r2SCAN-D4/SMD//B3LYP-D4 run on F⁻-mediated splitting of Si(OH)3-OSi(OH)3 (SiO2 model cluster) at its Si–O bond under aqueous conditions, 1 M etchant, 6 more waters treated explicitly, associative channel (remark: this method missed its lab check; the change with temperature is unreliable) finished: base-10 logarithm of the per-bond Eyring rate in s⁻¹ at 80 °C and an etchant concentration of 1 mol L⁻¹ = 4.2